DFT results

Ga2Al2P3Sb (Pm)
functional: DFT (LDA)
lowest zone-centre optic mode frequency (negative when imaginary): 64.29 cm⁻¹

MgSe2O5 (C2/c)
functional: SevenNet-l3i5 (machine-learned potential)
lowest zone-centre optic mode frequency (negative when imaginary): 66.61 cm⁻¹

ordered Sc0.5In0.5N (R-3m)
functional: SevenNet-0 (machine-learned potential)
lowest zone-centre optic mode frequency (negative when imaginary): 88.14 cm⁻¹

PdSeS (Pca21)
functional: rev-vdW-DF2
lowest zone-centre optic mode frequency (negative when imaginary): 26.68 cm⁻¹

IrPdSi2 (P21/m)
functional: SevenNet-l3i5 (machine-learned potential)
lowest zone-centre optic mode frequency (negative when imaginary): 46.12 cm⁻¹

geikielite (MgTiO3) (R-3), at 10 GPa
functional: rigid-ion Morse (force field)
lowest zone-centre optic mode frequency (negative when imaginary): 242.4 cm⁻¹

CoRu2Si6 (P-3m1)
functional: PET-OMat-S (machine-learned potential)
lowest zone-centre optic mode frequency (negative when imaginary): 94.14 cm⁻¹

CuCo2 (C2/m)
functional: PET-OMat-S (machine-learned potential)
lowest zone-centre optic mode frequency (negative when imaginary): 119.5 cm⁻¹

WTeSe, two-dimensional structure, isotropic in-plane strain of +1.5%
functional: Stillinger-Weber (force field)
lowest zone-centre optic mode frequency (negative when imaginary): 95.78 cm⁻¹

K2NiO2 (I4/mmm), -3% biaxial strain in the (001) plane
functional: DFT-r2SCAN
lowest zone-centre optic mode frequency (negative when imaginary): 89.37 cm⁻¹

antiperovskite Na3OCl, -2% (111) biaxial strain
functional: DFT-PBEsol
lowest zone-centre optic mode frequency (negative when imaginary): 69.08 cm⁻¹
relative permittivity ε_r (electronic contribution, averaged over directions): 2.933
polarization-averaged long-wavelength refractive index: 1.713
birefringence (n_e − n_o): 0.002

Ag3Bi (Pm-3m)
functional: LAK
remark: doubtful: differences from other cells or methods may come from unequal k-meshes, smearings or other settings
lowest zone-centre optic mode frequency (negative when imaginary): 58.05 cm⁻¹